Relaxed structures from a DFT study of an O vacancy near the interface of nitrided SiO2 on Si(110)

They can include metastable forms and reference structures, such as a clean host or a free molecule. Learned potentials proposed many of the starting structures, and made any amorphous part.

A periodic cell (H8N16O135Si310, charge +1, net moment 1 μB), relaxed in HSE06:
469
Lattice="10.8886 11.5491 0 -10.8886 11.5491 0 -0.726 -0.4287 31.4864" pbc="T T T"
Si 1.32 19.33 0.523
Si 1.326 7.791 0.558
Si 2.535 5.67 0.713
Si 2.535 17.208 0.687
Si -4.212 7.502 0.942
Si 6.681 7.498 0.94
Si -8.088 9.538 0.895
Si 2.811 9.547 0.903
Si -4.35 11.339 0.941
Si 6.542 11.331 0.941
Si -3.144 13.325 0.883
Si 7.736 13.322 0.882
Si -2.917 17.07 0.942
Si -2.927 5.524 0.953
Si 7.97 9.453 1.046
Si -9.638 11.358 0.991
Si 1.254 11.363 1
Si 1.08 3.881 1.103
Si -2.924 9.457 1.051
Si -8.543 13.453 1.077
Si 2.356 13.453 1.077
Si 1.083 15.423 1.095
Si -4.377 15.258 1.188
Si 6.502 15.257 1.177
Si -0.108 7.624 2.617
Si -0.105 19.169 2.601
Si -1.574 1.783 2.704
Si -1.57 13.333 2.709
Si 3.83 17.268 2.736
Si -1.537 5.723 2.828
Si 3.837 5.719 2.751
Si -1.534 17.27 2.824
Si -0.291 3.757 2.939
Si -5.589 7.545 2.857
Si 5.307 7.545 2.86
Si -6.931 9.476 2.905
Si -1.525 9.502 2.918
Si 3.965 9.478 2.912
Si -5.674 11.43 2.881
Si -0.158 11.425 2.891
Si 5.218 11.431 2.882
Si 10.728 11.424 2.882
Si -7.095 13.328 2.944
Si 3.793 13.327 2.95
Si -0.285 15.306 2.937
Si -1.522 21.047 2.911
Si -5.781 15.293 3.003
Si 5.1 15.294 2.992
Si 1.136 19.139 4.648
Si 2.489 5.673 4.692
Si 1.138 7.59 4.659
Si -2.914 13.358 4.682
Si 7.973 13.36 4.677
Si 2.488 17.223 4.683
Si 1.148 3.729 4.79
Si -2.914 5.686 4.753
Si -4.276 7.582 4.793
Si 6.616 7.581 4.796
Si -8.381 9.492 4.754
Si -2.915 9.501 4.81
Si 2.511 9.492 4.76
Si 7.975 9.5 4.805
Si -9.736 11.424 4.819
Si -4.264 11.439 4.762
Si 1.154 11.423 4.829
Si 6.626 11.439 4.762
Si -4.274 15.296 4.796
Si 1.149 15.278 4.792
Si 6.611 15.297 4.783
Si -2.911 17.233 4.753
Si -8.398 13.345 4.862
Si 2.491 13.345 4.87
Si -1.572 1.811 6.633
Si 3.871 5.655 6.627
Si -0.209 7.584 6.623
Si -1.569 13.359 6.639
Si 3.869 17.206 6.619
Si -0.211 19.134 6.615
Si -0.211 3.734 6.695
Si -1.564 5.659 6.679
Si -5.66 7.58 6.684
Si 5.23 7.579 6.688
Si -7.013 9.505 6.673
Si -1.571 9.501 6.728
Si 3.878 9.505 6.68
Si -5.639 11.426 6.686
Si -0.221 11.425 6.722
Si 5.249 11.426 6.687
Si 10.664 11.425 6.709
Si -6.989 13.358 6.728
Si 3.898 13.358 6.739
Si -5.635 15.29 6.712
Si -0.208 15.282 6.698
Si 5.252 15.291 6.698
Si -1.562 17.206 6.681
Si -1.573 21.05 6.722
Si 1.16 3.727 8.597
Si -2.924 5.66 8.605
Si 2.514 5.652 8.558
Si -4.295 7.575 8.603
Si 1.156 7.579 8.56
Si 6.593 7.572 8.609
Si -8.379 9.506 8.586
Si -2.933 9.496 8.64
Si 2.513 9.505 8.597
Si 7.951 9.496 8.635
Si -9.734 11.431 8.61
Si -4.287 11.424 8.619
Si 1.158 11.432 8.625
Si 6.599 11.425 8.621
Si -8.367 13.352 8.626
Si -2.929 13.352 8.576
Si 2.524 13.352 8.646
Si 7.956 13.353 8.568
Si -4.281 15.284 8.628
Si 1.163 15.276 8.601
Si 6.605 15.285 8.61
Si -2.922 17.207 8.61
Si 2.514 17.205 8.552
Si 1.153 19.128 8.552
Si -1.564 1.8 10.492
Si -0.204 3.726 10.504
Si 3.867 5.648 10.489
Si -1.56 5.657 10.527
Si -5.664 7.579 10.509
Si -0.194 7.579 10.508
Si 5.221 7.571 10.515
Si -7.021 9.501 10.507
Si 3.869 9.499 10.521
Si -11.097 11.424 10.521
Si -5.652 11.419 10.546
Si -0.201 11.425 10.542
Si -7.004 13.348 10.536
Si -1.559 13.349 10.499
Si -5.652 15.278 10.539
Si -0.198 15.273 10.511
Si 5.231 15.281 10.513
Si -1.559 17.2 10.533
Si 3.868 17.203 10.481
Si -0.2 19.127 10.5
Si -1.567 21.046 10.547
Si -1.559 9.5 10.554
Si 5.232 11.419 10.551
Si 3.882 13.349 10.566
Si 1.154 3.719 12.419
Si -2.943 5.665 12.44
Si 2.516 5.651 12.415
Si -4.294 7.589 12.418
Si 1.157 7.58 12.447
Si 6.587 7.571 12.425
Si -8.37 9.504 12.432
Si -9.734 11.421 12.436
Si -8.367 13.34 12.443
Si -2.929 13.335 12.416
Si 7.944 13.339 12.4
Si 1.163 15.263 12.425
Si 6.602 15.271 12.412
Si 2.515 17.202 12.406
Si 1.153 19.126 12.434
Si -2.919 9.498 12.48
Si 2.525 9.504 12.453
Si 7.944 9.486 12.463
Si -4.282 11.42 12.474
Si 1.163 11.423 12.462
Si 6.595 11.418 12.479
Si 2.53 13.336 12.494
Si -4.281 15.262 12.454
Si -2.935 17.203 12.455
Si -1.619 1.767 14.331
Si -0.301 3.718 14.261
Si 3.924 5.648 14.305
Si -5.631 7.598 14.341
Si -6.976 9.529 14.331
Si -11.155 11.395 14.307
Si -1.591 13.311 14.344
Si -0.263 15.251 14.287
Si 5.23 15.251 14.31
Si 3.922 17.199 14.291
Si -1.595 5.667 14.371
Si -0.209 7.581 14.381
Si 5.261 7.596 14.359
Si -1.56 9.511 14.414
Si 3.916 9.528 14.358
Si -5.596 11.417 14.442
Si -0.201 11.415 14.376
Si -7.004 13.312 14.366
Si 3.888 13.317 14.434
Si -5.652 15.252 14.372
Si -1.573 17.196 14.38
Si -0.213 19.126 14.368
Si -1.594 21.031 14.388
Si 5.295 11.419 14.46
Si 1.069 3.731 16.116
Si 2.48 5.598 16.132
Si -8.616 13.298 16.086
Si 1.13 15.264 16.134
Si 2.5 17.16 16.135
Si -4.205 7.629 16.217
Si 1.278 7.598 16.214
Si 6.69 7.626 16.238
Si -8.353 9.559 16.216
Si 6.584 15.237 16.202
Si 1.278 19.146 16.193
Si -2.979 5.64 16.289
Si 2.569 9.545 16.27
Si -9.889 11.346 16.26
Si 1.097 11.396 16.339
Si -2.92 13.318 16.293
Si 2.433 13.342 16.308
Si 7.945 13.329 16.283
Si -4.248 15.24 16.277
Si -2.945 17.206 16.31
Si -2.815 9.513 16.417
Si 8.078 9.518 16.415
Si -4.283 11.379 16.454
Si 6.611 11.375 16.466
Si -7.288 13.246 17.926
Si 3.9 5.612 17.957
Si 5.23 7.506 18.018
Si -5.673 7.553 17.988
Si -5.853 15.122 17.961
Si 3.921 17.178 17.957
Si -0.189 3.768 18.061
Si -1.457 5.711 18.063
Si 0.012 7.503 18.146
Si 5.221 15.25 18.087
Si -0.141 15.331 18.06
Si -1.405 17.278 18.066
Si 0.035 19.089 18.142
Si -1.572 1.861 18.183
Si -7.116 9.36 18.206
Si 3.751 13.311 18.243
Si -1.541 13.424 18.182
Si 3.817 9.353 18.266
Si -5.868 11.425 18.282
Si 5.094 11.433 18.349
Si -11.132 11.485 18.299
Si -0.242 11.482 18.321
Si -1.399 9.383 18.37
Si -1.409 20.933 18.38
O 0.886 3.976 19.305
O 0.952 15.538 19.289
O 6.319 15.553 19.309
H -2.433 1.925 19.395
O 3.211 5.794 19.435
O -8.133 8.936 19.433
H -2.422 13.512 19.384
O 3.2 17.405 19.419
O 5.931 7.243 19.482
O -4.974 7.487 19.469
O 2.765 8.89 19.463
O -10.048 11.809 19.506
O 0.719 11.796 19.617
O -1.813 5.927 19.683
O -2.259 9.032 19.735
N -7.773 13.309 19.658
O -5.355 14.764 19.654
O -1.785 17.492 19.682
O -2.296 20.546 19.724
N 0.655 7.094 19.765
O -5.384 12.035 19.826
N 0.67 18.703 19.764
O 5.636 11.941 19.871
N 3.172 12.945 19.902
Si -6.215 13.338 20.317
Si 1.844 8.076 20.544
Si -9.132 12.665 20.517
Si 1.87 19.672 20.544
Si 1.668 12.607 20.637
Si -0.612 6.337 20.729
Si -0.578 17.928 20.719
Si 4.63 12.825 20.843
Si 1.002 3.89 20.921
Si 1.07 15.487 20.909
Si 5.989 15.586 20.903
Si 3.378 5.665 21.035
Si -4.973 7.131 21.039
Si 3.449 17.261 21.015
Si 5.932 7.008 21.069
O 4.955 14.383 21.119
O 0.916 2.303 21.257
N -5.704 5.552 21.307
Si -2.36 8.453 21.252
O 0.918 13.915 21.263
Si -5.152 15.377 21.288
Si -2.378 19.991 21.255
O 2.475 4.391 21.437
O 1.12 9.246 21.407
O 2.527 15.997 21.432
N -5.767 16.974 21.387
O 1.165 20.867 21.404
O -3.454 7.289 21.477
O -3.448 18.794 21.507
N -0.244 4.877 21.6
N -0.177 16.487 21.58
O -3.562 3.574 21.703
N 2.805 7.146 21.698
O -1.059 7.58 21.684
O -8.554 11.686 21.664
N 2.846 18.752 21.681
O -1.054 19.154 21.683
O -6.044 14.058 21.768
O -3.657 15.045 21.761
O 5.158 8.181 21.861
O -5.707 8.294 21.895
O 2 11.676 21.901
O -2.68 9.76 22.127
O 8.208 9.752 22.123
O 4.708 12.188 22.319
O -2.63 12.469 22.282
O 8.227 12.467 22.283
Si -9.029 10.346 22.441
Si 1.763 10.223 22.519
Si -3.084 2.432 22.777
Si 3.825 8.094 22.771
Si -7.05 8.152 22.78
Si -2.979 13.967 22.831
O 3.16 9.544 22.976
O -7.729 9.594 23.03
Si -2.82 11.036 23.076
Si 8.065 11.032 23.082
Si -0.818 16.102 23.139
Si -0.892 4.51 23.174
O -1.579 14.66 23.224
O -1.71 3.098 23.346
O -10.049 10.753 23.597
O -1.907 17.18 23.643
O -1.919 5.656 23.657
Si 5.542 12.306 23.706
O 6.495 13.661 23.733
O 0.801 10.382 23.767
O 6.592 11.064 23.767
O -4.289 11.151 23.764
O -4.098 13.759 24.009
O 0.469 4.481 24.062
O 0.516 16.064 24.054
O -6.655 7.588 24.245
O 4.246 7.555 24.238
O -1.736 10.85 24.246
O 9.179 10.853 24.223
O -4.141 6.856 24.537
O -4.126 18.381 24.535
Si -4.726 12.404 24.729
Si -0.217 22.259 24.803
Si -0.29 10.598 24.903
O 4.442 12.216 24.898
Si -2.742 6.15 24.968
O -6.365 12.299 24.994
Si -2.678 17.766 24.951
Si -5.562 7.003 25.295
Si 5.34 6.974 25.296
Si 0.916 5.167 25.449
O 0.785 6.801 25.428
Si 0.959 16.74 25.445
O 0.857 18.372 25.399
O -1.766 18.965 25.531
O 0.043 0.451 25.743
O 4.806 5.525 25.709
O -6.079 5.552 25.718
O -1.846 7.269 25.703
O -0.025 20.888 25.653
O 2.386 4.618 25.849
H -3.034 5.013 25.849
O -0.231 9.282 25.843
O 0.047 11.932 25.754
O 2.411 16.162 25.851
H -2.898 16.704 25.938
Si -0.294 19.342 26.061
Si -0.375 7.704 26.171
O 4.966 10.123 26.328
Si 4.148 11.491 26.32
O -5.929 10.161 26.369
Si -6.771 11.519 26.381
O -0.248 4.719 26.479
O -0.211 16.315 26.48
Si 3.816 4.69 26.643
Si 3.837 16.246 26.644
O 5.55 7.744 26.713
O -5.354 7.771 26.715
O -8.299 11.082 26.727
O 2.621 11.08 26.728
O -6.238 14.859 26.872
O 4.679 14.876 26.864
Si -0.45 0.793 27.242
Si -0.439 12.339 27.24
O -1.915 11.68 27.391
O 8.959 11.684 27.37
O -0.459 2.366 27.535
Si -5.28 9.19 27.471
Si 5.61 9.177 27.453
O 4.733 12.395 27.51
O -0.482 13.924 27.458
O -6.239 12.389 27.622
O -3.756 9.675 27.693
O 7.128 9.676 27.682
O -0.293 19.116 27.665
O -0.271 7.46 27.765
Si -0.191 15.461 27.838
Si -0.205 3.92 27.867
O 3.544 5.346 28.1
Si 4.862 13.869 28.12
O 3.549 16.883 28.107
Si -9.005 10.729 28.163
Si 1.9 10.747 28.158
Si -6.056 13.885 28.157
O -10.302 11.667 28.293
O 0.622 11.716 28.298
O -9.381 9.18 28.41
O 1.475 9.209 28.414
Si -2.688 10.664 28.381
Si 8.194 10.666 28.367
O 1.241 4.184 28.513
O 1.265 15.651 28.489
O -1.315 4.534 28.868
O -6.1 9.209 28.892
O 4.787 9.2 28.874
O -1.282 16.081 28.859
Si 0.659 19.436 28.932
Si 0.691 7.895 28.984
O 6.215 13.85 29.002
O -4.693 13.862 29.022
O -1.558 21.288 29.035
Si 2.301 5.232 29.146
O -1.554 9.735 29.05
O -7.258 14.331 29.113
O 3.653 14.27 29.094
Si 2.284 16.744 29.12
O 1.665 18.217 29.198
O 1.757 6.734 29.273
O -7.951 11.044 29.365
O 2.966 11.052 29.354
O -3.444 11.565 29.484
O 7.45 11.561 29.482
O -2.281 2.395 29.849
O -2.287 13.95 29.814
Si -3.629 13.09 30.001
Si 7.261 13.084 30.002
Si -6.91 10 30.071
Si 3.989 9.993 30.062
Si -1.759 15.408 30.248
Si -1.77 3.863 30.264
N -0.109 8.036 30.519
H 2.726 12.54 30.533
H -8.177 12.557 30.524
N -0.122 19.575 30.48
Si -1.22 9.349 30.577
Si 3.432 14.67 30.642
Si -1.224 20.896 30.559
N 2.631 4.679 30.738
Si -7.469 14.69 30.67
N 2.627 16.207 30.712
O -2.835 4.814 31.019
O -5.922 10.869 31.001
O 4.984 10.852 30.993
O -2.822 16.361 31.007
O -7.783 9.055 31.063
O 3.103 9.065 31.059
O -0.5 3.588 31.196
H -5.806 7.112 31.218
H 5.081 7.112 31.22
N -8.271 13.305 31.204
N 2.636 13.294 31.206
O -0.504 15.107 31.191
O -2.607 8.944 31.271
O -0.564 10.666 31.268
O -6.027 14.929 31.33
O 4.87 14.934 31.306
O -2.607 20.491 31.26
O -0.562 22.207 31.255

A periodic cell (H8N16O135Si310), relaxed in HSE06:
469
Lattice="10.8886 11.5491 0 -10.8886 11.5491 0 -0.726 -0.4287 31.4864" pbc="T T T"
Si 1.332 7.781 0.538
Si 1.337 19.338 0.537
Si 2.546 5.651 0.683
Si 2.519 17.197 0.689
Si -2.923 5.521 0.948
Si -4.211 7.498 0.938
Si 6.681 7.503 0.938
Si -8.065 9.55 0.867
Si 2.813 9.54 0.89
Si -4.355 11.334 0.918
Si 6.539 11.337 0.932
Si -3.155 13.321 0.857
Si 7.74 13.324 0.874
Si -2.927 17.07 0.939
Si -2.925 9.457 1.042
Si 7.971 9.459 1.043
Si -9.629 11.36 0.992
Si 1.253 11.355 0.994
Si 1.088 3.87 1.09
Si -8.527 13.45 1.06
Si 2.356 13.445 1.08
Si -4.392 15.253 1.144
Si 1.065 15.404 1.086
Si 6.504 15.256 1.175
Si -0.103 7.621 2.606
Si -0.103 19.171 2.604
Si -1.567 1.783 2.7
Si 3.835 5.718 2.735
Si -1.576 13.329 2.692
Si 3.822 17.261 2.737
Si -1.531 5.719 2.823
Si -1.537 17.268 2.819
Si -0.279 3.755 2.934
Si -5.59 7.539 2.853
Si 5.306 7.545 2.856
Si -6.923 9.479 2.889
Si -1.525 9.499 2.909
Si 3.965 9.478 2.903
Si -5.666 11.432 2.87
Si -0.16 11.424 2.884
Si 5.223 11.43 2.88
Si 10.737 11.425 2.885
Si -7.091 13.328 2.938
Si -0.29 15.301 2.936
Si -1.52 21.051 2.911
Si 3.797 13.325 2.95
Si -5.781 15.294 2.973
Si 5.104 15.293 2.992
Si 2.493 5.675 4.684
Si 1.14 7.591 4.652
Si -8.373 9.492 4.746
Si -2.912 13.358 4.671
Si 7.982 13.36 4.677
Si 2.488 17.221 4.688
Si 1.138 19.14 4.652
Si 1.154 3.729 4.792
Si -2.907 5.684 4.753
Si -4.275 7.578 4.79
Si 6.618 7.582 4.794
Si -2.914 9.498 4.804
Si 2.513 9.493 4.754
Si 7.981 9.502 4.808
Si -9.729 11.424 4.825
Si -4.262 11.439 4.758
Si 1.154 11.423 4.823
Si 6.631 11.44 4.762
Si -4.274 15.297 4.772
Si 1.147 15.276 4.791
Si 6.616 15.296 4.784
Si -2.908 17.235 4.751
Si -8.391 13.346 4.865
Si 2.493 13.345 4.87
Si -1.563 1.812 6.637
Si 3.875 5.658 6.621
Si -0.205 7.586 6.621
Si -1.569 13.36 6.633
Si 3.872 17.205 6.623
Si -0.205 19.136 6.622
Si -0.201 3.735 6.702
Si -1.558 5.659 6.682
Si -5.655 7.579 6.686
Si 5.236 7.582 6.688
Si -7.008 9.506 6.673
Si -1.572 9.501 6.725
Si 3.881 9.508 6.676
Si -5.635 11.427 6.689
Si -0.22 11.426 6.717
Si 5.255 11.428 6.689
Si 10.676 11.427 6.722
Si -6.986 13.36 6.74
Si 3.901 13.359 6.74
Si -5.63 15.292 6.695
Si -0.206 15.283 6.701
Si 5.258 15.291 6.701
Si -1.559 17.209 6.681
Si -1.567 21.053 6.729
Si 1.17 3.729 8.609
Si -2.916 5.66 8.612
Si 2.523 5.658 8.559
Si -4.291 7.575 8.609
Si 1.16 7.582 8.558
Si 6.599 7.578 8.611
Si -8.368 9.508 8.596
Si -2.932 9.499 8.641
Si 2.518 9.509 8.594
Si 7.961 9.501 8.644
Si -9.723 11.434 8.629
Si -4.287 11.427 8.629
Si 1.161 11.434 8.621
Si 6.605 11.428 8.625
Si -2.928 13.354 8.572
Si 2.529 13.354 8.649
Si 7.966 13.355 8.576
Si -4.28 15.287 8.613
Si 1.165 15.278 8.606
Si 6.611 15.286 8.614
Si -2.918 17.211 8.611
Si 2.52 17.205 8.559
Si 1.16 19.131 8.561
Si -8.355 13.354 8.656
Si -1.553 1.802 10.502
Si -0.189 3.727 10.521
Si -1.551 5.656 10.536
Si 3.876 5.658 10.491
Si -5.653 7.578 10.521
Si -0.192 7.584 10.507
Si 5.236 7.582 10.522
Si -7.011 9.503 10.524
Si 3.876 9.505 10.52
Si -11.082 11.429 10.547
Si -0.2 11.428 10.537
Si -1.559 13.351 10.499
Si -5.648 15.283 10.524
Si -0.197 15.276 10.516
Si 5.241 15.282 10.52
Si -1.554 17.208 10.537
Si 3.874 17.204 10.49
Si -0.191 19.133 10.511
Si -1.56 9.504 10.555
Si -5.646 11.423 10.57
Si 5.243 11.425 10.559
Si -6.999 13.352 10.583
Si 3.888 13.352 10.57
Si -1.556 21.055 10.561
Si 1.171 3.717 12.44
Si 2.521 5.658 12.416
Si -4.282 7.584 12.433
Si 1.159 7.585 12.443
Si 6.606 7.591 12.435
Si 2.527 9.511 12.447
Si -2.932 13.342 12.415
Si 7.964 13.342 12.418
Si -4.278 15.272 12.428
Si 1.161 15.269 12.433
Si 6.614 15.27 12.422
Si 2.518 17.206 12.413
Si 1.16 19.135 12.449
Si -2.923 5.658 12.458
Si -8.357 9.51 12.456
Si -2.921 9.504 12.484
Si 7.974 9.508 12.492
Si -9.721 11.43 12.471
Si -4.285 11.425 12.509
Si 1.162 11.429 12.457
Si 6.608 11.427 12.491
Si -8.35 13.34 12.519
Si 2.53 13.342 12.495
Si -2.929 17.213 12.458
Si -0.248 3.703 14.308
Si 3.927 5.655 14.303
Si -1.605 13.322 14.348
Si -5.656 15.255 14.326
Si -0.271 15.261 14.293
Si 5.232 15.254 14.314
Si 3.923 17.204 14.299
Si -1.592 1.772 14.352
Si -1.564 5.65 14.389
Si -5.626 7.601 14.354
Si -0.208 7.586 14.377
Si 5.264 7.604 14.356
Si -6.968 9.537 14.364
Si -1.56 9.514 14.411
Si 3.917 9.537 14.352
Si -11.087 11.431 14.386
Si -0.215 11.428 14.362
Si 3.886 13.323 14.437
Si -1.575 17.211 14.39
Si -0.203 19.138 14.386
Si -1.551 21.068 14.424
Si -5.586 11.424 14.502
Si 5.297 11.427 14.467
Si -6.997 13.32 14.473
Si 2.501 5.615 16.144
Si 1.115 15.279 16.146
Si 2.494 17.17 16.139
Si 1.144 3.708 16.165
Si -4.196 7.625 16.226
Si 1.281 7.602 16.199
Si 6.69 7.633 16.234
Si 2.543 9.567 16.243
Si -4.307 15.239 16.222
Si 6.591 15.233 16.203
Si 1.281 19.161 16.216
Si -2.97 5.634 16.291
Si -8.333 9.572 16.263
Si 1.077 11.413 16.321
Si -2.948 13.334 16.292
Si 7.956 13.331 16.293
Si 2.416 13.356 16.302
Si -2.977 17.189 16.298
Si -2.815 9.519 16.412
Si 8.081 9.522 16.424
Si -9.792 11.42 16.353
Si -8.422 13.343 16.381
Si -4.282 11.38 16.533
Si 6.613 11.382 16.475
Si 3.922 5.636 17.964
Si -5.669 7.561 17.997
Si 5.212 7.564 18.001
Si 3.923 17.185 17.951
Si -0.156 3.765 18.077
Si -1.449 5.696 18.062
Si 0.01 7.496 18.125
Si -5.672 15.258 18.111
Si -0.17 15.329 18.07
Si 5.217 15.257 18.079
Si -1.458 17.262 18.072
Si 0.003 19.058 18.143
Si -1.556 1.867 18.191
Si 3.785 9.383 18.226
Si 3.73 13.327 18.237
Si -1.567 13.425 18.177
Si -7.088 9.384 18.25
Si -1.397 9.373 18.35
Si 5.071 11.449 18.343
Si -11.12 11.49 18.345
Si -0.265 11.485 18.301
Si -7.105 13.322 18.354
Si -1.397 20.941 18.382
Si -5.788 11.432 18.475
O 0.929 3.943 19.319
O 0.916 15.533 19.306
O -4.597 15.563 19.347
O 6.311 15.56 19.306
H -2.426 1.943 19.398
O 3.196 5.827 19.429
O -8.141 8.893 19.434
O 2.744 8.9 19.425
H -2.433 13.489 19.388
O 3.198 17.371 19.417
O -4.96 7.458 19.471
O 5.909 7.475 19.482
O -10.143 11.808 19.635
O 0.697 11.805 19.593
O -1.824 5.924 19.676
N 0.651 7.082 19.739
O -2.271 9.001 19.701
O -1.831 17.491 19.686
O -2.274 20.586 19.737
N 0.642 18.647 19.76
O 5.603 11.95 19.874
N 3.138 12.962 19.894
N -7.688 12.974 20.014
O -5.292 11.858 20.051
Si 1.839 8.074 20.51
Si 1.846 19.621 20.523
Si 1.634 12.606 20.628
Si -0.609 6.332 20.709
Si -9.208 12.609 20.679
Si -0.622 17.898 20.726
Si 4.592 12.84 20.832
Si 1.036 3.91 20.941
Si 1.025 15.475 20.926
Si -4.914 15.604 20.941
Si 5.978 15.59 20.897
Si 3.425 5.695 21.029
Si -4.983 7.138 21.046
Si 3.432 17.232 21.015
Si 5.881 7.159 21.058
Si -6.256 12.792 21.056
O 4.934 14.395 21.106
Si -2.342 8.461 21.232
O -5.919 14.383 21.214
O 0.899 2.341 21.323
N -5.713 5.55 21.317
O 1.077 9.246 21.339
O 0.879 13.902 21.274
N -5.726 17.117 21.341
Si -2.368 20.024 21.261
O 2.489 15.984 21.439
O 1.114 20.802 21.372
O 2.494 4.437 21.451
O -3.475 7.345 21.509
O -3.497 18.901 21.518
N -0.239 4.884 21.589
N -0.245 16.446 21.599
O -3.577 3.57 21.7
N 2.8 7.177 21.681
O -1.06 7.566 21.666
O -3.548 15.169 21.707
N 2.812 18.712 21.677
O -1.078 19.133 21.683
O -5.76 8.294 21.878
O 5.101 8.328 21.876
O -8.836 11.666 21.937
O 1.955 11.665 21.888
O -2.536 9.797 22.092
O 8.28 9.79 22.143
O 4.643 12.218 22.314
O -2.625 12.501 22.263
O 8.23 12.474 22.32
Si -9.181 10.213 22.517
Si 1.632 10.221 22.492
Si -3.099 2.44 22.785
Si -7.096 8.114 22.765
Si 3.765 8.155 22.771
Si -3.094 13.998 22.759
O -7.811 9.535 23.044
Si -2.892 11.056 23.011
O 2.994 9.546 23.052
Si 8.027 11.041 23.108
Si -0.9 4.52 23.152
Si -0.905 16.072 23.164
O -1.732 3.118 23.352
O -4.472 11.044 23.4
Si -5.49 12.328 23.398
O -1.737 14.67 23.367
O -1.923 5.674 23.634
O 0.533 10.408 23.629
O -4.453 13.627 23.634
O -1.925 17.227 23.648
O -10.24 10.406 23.681
O 6.522 11.059 23.712
Si 5.498 12.32 23.684
O 6.466 13.664 23.725
O 0.45 4.489 24.057
O 0.449 16.04 24.064
O -6.687 7.551 24.226
O 4.216 7.629 24.236
O -1.966 10.889 24.329
O 9.039 10.857 24.342
O -4.17 6.828 24.503
O -4.157 18.421 24.515
O -6.56 12.134 24.642
Si -2.768 6.132 24.94
Si -0.461 10.617 24.859
O 4.416 12.236 24.893
Si -0.359 22.169 24.893
Si -2.753 17.727 24.951
Si -5.583 6.986 25.27
Si 5.312 7.03 25.271
Si 0.887 5.197 25.433
O 0.733 6.828 25.402
Si 0.902 16.74 25.439
O 0.769 18.373 25.413
O 0.026 0.413 25.715
O -6.097 5.541 25.717
O 4.762 5.588 25.677
O -1.902 7.249 25.713
O -0.025 11.93 25.708
O -1.862 18.857 25.68
O 2.358 4.665 25.844
H -3.059 4.977 25.799
O -0.327 9.297 25.795
O 2.37 16.191 25.846
H -3.041 16.6 25.846
O -0.227 20.86 25.84
Si -0.433 7.721 26.148
Si -6.774 11.479 26.13
O -5.844 10.185 26.24
Si -0.389 19.28 26.155
O 4.997 10.153 26.319
Si 4.138 11.496 26.306
O -0.265 4.741 26.477
O -0.251 16.302 26.488
Si 3.796 4.747 26.618
O -8.264 10.98 26.61
Si 3.802 16.249 26.635
O -5.369 7.78 26.672
O 5.542 7.769 26.705
O 2.618 11.053 26.703
O -6.234 14.94 26.832
O 4.632 14.869 26.852
Si -0.427 0.792 27.219
Si -0.454 12.337 27.213
O -6.274 12.466 27.29
Si -5.267 9.218 27.39
Si 5.623 9.197 27.445
O -1.935 11.7 27.398
O 8.982 11.693 27.39
O -0.45 2.367 27.499
O 4.696 12.397 27.511
O -0.46 13.917 27.473
O -0.301 7.485 27.744
O -3.74 9.671 27.653
O 7.146 9.678 27.683
Si -0.205 3.919 27.848
Si -0.199 15.461 27.848
O -0.292 19.03 27.75
Si -6.09 13.867 28.032
O 3.533 5.372 28.092
Si -8.958 10.71 28.07
Si 1.895 10.729 28.132
Si 4.836 13.872 28.112
O 3.54 16.886 28.103
O -10.233 11.679 28.227
O 0.612 11.691 28.252
O -9.379 9.179 28.386
O 1.478 9.191 28.396
Si -2.688 10.655 28.368
Si 8.209 10.669 28.371
O 1.245 4.166 28.49
O 1.253 15.688 28.496
O -6.091 9.24 28.813
O -1.304 4.528 28.864
O 4.795 9.223 28.865
O -4.749 13.744 28.926
O -1.287 16.073 28.874
Si 0.669 7.892 28.964
O -1.549 9.73 29.038
O 6.196 13.846 28.987
O -7.272 14.265 29.046
Si 0.688 19.439 28.963
O -1.543 21.293 29.042
Si 2.289 5.226 29.127
O 3.637 14.277 29.096
Si 2.29 16.756 29.134
O 1.714 6.713 29.263
O 2.948 11.047 29.338
O -7.898 11.064 29.262
O 1.719 18.247 29.257
O -3.446 11.528 29.491
O 7.447 11.562 29.478
O -2.297 2.399 29.823
O -2.366 13.967 29.769
Si -6.895 10.014 30.009
Si -3.679 13.062 29.959
Si 7.247 13.086 29.988
Si 3.984 10.005 30.05
Si -1.787 15.389 30.246
Si -1.77 3.856 30.255
N -0.115 8.036 30.508
H -8.201 12.537 30.49
H 2.711 12.538 30.526
N -0.102 19.592 30.503
Si -1.222 9.35 30.568
Si -7.459 14.655 30.604
Si 3.428 14.665 30.647
Si -1.214 20.902 30.567
N 2.64 4.651 30.705
N 2.626 16.201 30.721
O -2.828 4.812 31.014
O -7.792 9.09 31.007
O 3.107 9.067 31.047
O -5.911 10.86 30.966
O 4.972 10.867 30.988
O -2.821 16.369 31.01
O -0.508 3.558 31.192
H -5.808 7.111 31.216
H 5.082 7.119 31.217
N -8.261 13.283 31.175
N 2.633 13.286 31.207
O -0.547 15.03 31.193
O -2.609 8.944 31.261
O -0.565 10.666 31.259
O -6.01 14.898 31.258
O 4.869 14.923 31.305
O -2.601 20.493 31.262
O -0.564 22.22 31.263
